Simulation summary

crystal, symmetry, system, theory, remark, result, measured
Hg2Mo2O7, "P2/c, No. 13", "Mo-site Nb, 1-in-8 replacement", DFT-PBEsol, doubtful: this method may have relaxed the cell to another structure than the given one, calculated widest gap in the density of states around EF 1.684 eV, -
FeBi2F8, "C2/m, No. 12", "neutral F vacancy (2-fold site), 33 atoms/cell", HISS, doubtful, calculated widest gap in the density of states around EF 2.327 eV, -
ordered Sc0.375Ga0.375Al0.25N, "P-4, No. 81", -, evGW0@r2SCAN, -, calculated widest gap in the density of states around EF 4.224 eV; calculated highest occupied to lowest unoccupied eigenvalue gap 4.224 eV, -
Pb6S2SeTe3, "C2/m, No. 12", -, DFT-HSE06, -, calculated widest gap in the density of states around EF 1.012 eV; calculated highest occupied to lowest unoccupied eigenvalue gap 1.012 eV, -
MgCd3Zn2Se6, "P3m1, No. 156", "neutral Se vacancy (site 3 of 6), 48 atoms/cell", optB88-vdW, -, calculated widest gap in the density of states around EF 1.027 eV; calculated highest occupied to lowest unoccupied eigenvalue gap 1.027 eV, -
MnSn2O2Cl2, -, "Cl-site Te in a sheet, 1-in-10 replacement", DFT-HSE06, "not the ground state; doubtful: the step to a band edge, which was taken from another method's bands, may not hold here", calculated widest gap in the density of states around EF 2.195 eV, -
ordered Mg0.5Cd1.5SnO4, "Pm, No. 6", "neutral Cd-on-Mg antisite, 56 atoms/cell", DFT-HSE06, -, calculated widest gap in the density of states around EF 2.484 eV; calculated highest occupied to lowest unoccupied eigenvalue gap 2.484 eV, -
tetradymite-type Bi2Te2Se, -, -, DFT (LDA), -, calculated widest gap in the density of states around EF 0.217 eV; calculated highest occupied to lowest unoccupied eigenvalue gap 0.217 eV, band gap 0.3 eV